With DFT-r2SCAN, we obtain for Ga2SiSnSr3 [Imm2] (remark: without LO-TO splitting) a highest zone-center phonon frequency of 267 cm⁻¹.

With DFT-HSE06, we obtain for Co3V2 [Immm] (at 12 gigapascals) (remark: doubtful: it relaxed to a cell whose proportions differ from the given one's by over 8%; without LO-TO splitting) a highest zone-center phonon frequency of 349 cm⁻¹.

With optB88-vdW, we obtain for Ag2Se2Sr [P-3m1] (remark: without LO-TO splitting) a highest zone-center phonon frequency of 159 cm⁻¹.

With DFT-r2SCAN, we obtain for Cu2Pd [C2/m] (at 4 gigapascals) (remark: without LO-TO splitting) a highest zone-center phonon frequency of 256 cm⁻¹.

With DFT-HSE06, we obtain for D019 Co3W [P6_3/mmc] ((0001) biaxial strain, ε = -1%) (remark: doubtful; without LO-TO splitting) a highest zone-center phonon frequency of 340 cm⁻¹.

Calculations on Mg4HgO5 [I4/m] with PET-MAD-S 1.6 (machine-learned potential) (remark: without LO-TO splitting) yield a highest zone-center phonon frequency of 587 cm⁻¹.

With DFT-r2SCAN, we obtain for F6SrZn2 [C2/m] ((001) biaxial strain, ε = -2.4%) (remark: without LO-TO splitting) a highest zone-center phonon frequency of 485 cm⁻¹.

With DFT-PBEsol, we obtain for Cs2HgGeSe4 [I-4] (remark: without LO-TO splitting) a highest zone-center phonon frequency of 261 cm⁻¹.

With DFT-r2SCAN, we obtain for CsCO3 [R-3c] (remark: without LO-TO splitting) a highest zone-center phonon frequency of 1436 cm⁻¹.

Calculations on CdGaSbTe [R3m] with optB88-vdW (remark: without LO-TO splitting) yield a highest zone-center phonon frequency of 190 cm⁻¹.

With DFT-r2SCAN, we obtain for BeS4TeZn4 [R3m] (remark: without LO-TO splitting) a highest zone-center phonon frequency of 592 cm⁻¹.

With DFT-r2SCAN, we obtain for Ag2FePd3 [P4/mmm] (remark: without LO-TO splitting) a highest zone-center phonon frequency of 238 cm⁻¹.